Simulation summary

compound, symmetry, system, experiment, theory, result
triclinic ZnNbF6, #2, -, -, r2SCAN, volumetric mass density 4.13 g/cc; formation energy ΔE_cp relative to the most competing phases 20 meV/atom; E_coh per atom 4.64 eV atom⁻¹
AlPO4, Cc, -, "AlPO4 (berlinite, P3121): density 2.56 g/cm³", r2SCAN, volumetric mass density 2.15 g/cc; formation energy ΔE_cp relative to the most competing phases 203 meV/atom; E_coh per atom 5.71 eV atom⁻¹
orthorhombic AcPdO3, #62, -, -, r2SCAN, volumetric mass density 9.35 g/cc; formation energy ΔE_cp relative to the most competing phases 24 meV/atom; E_coh per atom 5.38 eV atom⁻¹; electronic DOS g(E_F) 0.35 per eV per atom
rhombohedral CoCrO4H2, #166, -, -, r2SCAN+U, volumetric mass density 4.58 g/cc; formation energy ΔE_cp relative to the most competing phases 24 meV/atom
Cu2Zr2O5, P-1, no spin, -, r2SCAN, volumetric mass density 5.36 g/cc; E_coh per atom 6.29 eV atom⁻¹
tetragonal Zn3O2, #119, -, -, r2SCAN, volumetric mass density 6.09 g/cc; E_coh per atom 3.30 eV atom⁻¹; electronic DOS g(E_F) 0.056 per eV per atom
TiIr3O8, Immm, -, -, r2SCAN, volumetric mass density 9.81 g/cc; E_coh per atom 5.57 eV atom⁻¹; electronic DOS g(E_F) 0.364 per eV per atom
monoclinic Tl2Sn2TaO5, #7, -, -, r2SCAN, volumetric mass density 8.47 g/cc; formation energy ΔE_cp relative to the most competing phases 28 meV/atom; E_coh per atom 5.06 eV atom⁻¹; electronic DOS g(E_F) 0.12 per eV per atom
triclinic LiMnOs3, #2, -, -, r2SCAN, volumetric mass density 14.14 g/cc; formation energy ΔE_cp relative to the most competing phases 40 meV/atom; E_coh per atom 5.84 eV atom⁻¹; electronic DOS g(E_F) 0.54 per eV per atom
BiVO3, Cc, -, -, r2SCAN+U, volumetric mass density 8.25 g/cc; formation energy ΔE_cp relative to the most competing phases 56 meV/atom
orthorhombic FeScSb2O6, #71, -, -, r2SCAN+U+rVV10, volumetric mass density 5.07 g/cc; formation energy ΔE_cp relative to the most competing phases 209 meV/atom
BiMoO4, P21/c, -, -, r2SCAN+rVV10, volumetric mass density 8.00 g/cc; formation energy ΔE_cp relative to the most competing phases 84 meV/atom; E_coh per atom 5.13 eV atom⁻¹
orthorhombic ZrGaSi2, #59, -, -, r2SCAN, volumetric mass density 5.25 g/cc; formation energy ΔE_cp relative to the most competing phases 59 meV/atom; E_coh per atom 4.91 eV atom⁻¹; electronic DOS g(E_F) 0.25 per eV per atom
orthorhombic MnCo2CuInSi, #59, -, -, r2SCAN, volumetric mass density 7.87 g/cc; formation energy ΔE_cp relative to the most competing phases 67 meV/atom; E_coh per atom 4.22 eV atom⁻¹; electronic DOS g(E_F) 0.32 per eV per atom
monoclinic Zn5Co2O8, #8, -, -, r2SCAN+U, volumetric mass density 5.62 g/cc; formation energy ΔE_cp relative to the most competing phases 120 meV/atom
rhombohedral NaTlBr2F2, #166, -, -, r2SCAN, volumetric mass density 5.64 g/cc; formation energy ΔE_cp relative to the most competing phases 125 meV/atom; E_coh per atom 2.85 eV atom⁻¹